Computed values

Ru(0001), with a quarter layer of O in hcp hollows (2×2), C atom (bonded to H, 2 C and Ru; C-C 1.41 Å, C-Ru 2.25 Å; one of 6 alike) of intact adsorbed (benzene)(1,3-cyclohexadiene)ruthenium, coverage 0.99 per nm² by RPBE ΔSCF on r2SCAN+rVV10 geometries (remark: not checked against measurements) => core-level C 1s binding-energy shift (relative to C bonded to H, 2 C and Ru in gaseous Ru(C6H6)(chd), 1.41, 1.42 and 2.24 Å from its heavy neighbours, after adding the adsorbate-free surface's work function) -0.17 eV
OH-terminated amorphous SiO₂ (4.1 OH nm⁻²), C atom (in a molecule with no bond to the surface; bonded to 3 H and Hf; C-Hf 2.24 Å) of intact adsorbed HfCp2Me2, surface coverage 0.69 nm⁻² by PBEsol ΔSCF on r2SCAN+rVV10 geometries (remark: not checked against measurements; one small patch, and a learned potential made the glass; the surface is metastable, as it has a lower form) => core-level C 1s binding-energy shift (relative to C bonded to 3 H and Hf in gaseous HfCp2Me2) -0.54 eV
OH-terminated amorphous InGaZnO₄ (6.9 OH nm⁻²), C atom (bonded to 3 H and O) of intact adsorbed MeOH, surface coverage 0.86 nm⁻² by HSE06 ΔSCF on r2SCAN+rVV10 geometries (remark: not checked against measurements; one small patch, and a learned potential made the glass; the surface is metastable, as it has a lower form; at best metastable, as a reacted form is lower) => BE(C 1s) − BE(1s of C bonded to 3 H and O in gaseous MeOH) -0.70 eV
Mo(110), with half a layer of O in threefold hollows (2×1), C atom (bonded to 3 H and N; one of 2 alike) of intact adsorbed HNMe2, coverage 0.89 per nm² by PBEsol ΔSCF on r2SCAN+rVV10 geometries (remark: not checked against measurements) => core-level C 1s binding-energy shift (relative to C bonded to 3 H and N in gaseous HNMe2, after adding the adsorbate-free surface's work function) -0.60 eV
OH-terminated amorphous Al₂O₃ (7.2 OH nm⁻²), C atom (bonded to 2 H and 2 C; C-C 1.52 to 1.53 Å) of intact adsorbed butanal, surface coverage 0.90 nm⁻² by HSE06 ΔSCF on r2SCAN+rVV10 geometries (remark: not checked against measurements; one small patch, and a learned potential made the glass; the surface is metastable, as it has a lower form) => core-level C 1s binding-energy shift (relative to C bonded to 2 H and 2 C in gaseous butanal, 1.52 and 1.52 Å from its heavy neighbours) 0.27 eV
β-Si3N4(0001) with 6.0 NH2 and 6.0 NH per nm², C atom (bonded to 3 H and C; one of 4 alike) of intact adsorbed Hf(OEt)4, coverage 0.67 per nm² by HSE06 ΔSCF on r2SCAN+rVV10 geometries (remark: not checked against measurements) => core-level C 1s binding-energy shift (relative to C bonded to 3 H and C in gaseous Hf(OEt)4) -1.17 eV
(2×1)-reconstructed Si₀.₅Ge₀.₅(100) with each dimer atom capped by a single H, C atom (in C3H7O; bonded to 3 H and C; one of 2 alike) of reacted acetone (turned into C3H7O (with H from the slab, on Si)), surface coverage 0.82 nm⁻² by r2SCAN ΔSCF on r2SCAN+rVV10 geometries (remark: not checked against measurements; one random arrangement of the alloy; other products may be lower) => core-level C 1s binding-energy shift (relative to C bonded to 3 H and C in gaseous acetone) -1.75 eV, initial-state part of the C 1s shift (relative to C bonded to 3 H and C in gaseous acetone) -0.23 eV, final-state (screening) part of the C 1s shift (relative to C bonded to 3 H and C in gaseous acetone) -1.52 eV
(-111)-oriented monoclinic HfO₂ after surface hydroxylation (2.3 × 10¹⁴ terminal and 2.3 × 10¹⁴ bridging OH groups/cm²), C atom (bonded to H and 2 C; one of 5 alike) of intact adsorbed aniline, surface coverage 0.76 nm⁻² by HSE06 ΔSCF on r2SCAN+rVV10 geometries (remark: not checked against measurements) => core-level C 1s binding-energy shift (relative to C bonded to H and 2 C in gaseous aniline, 1.39 and 1.40 Å from its heavy neighbours) 0.03 eV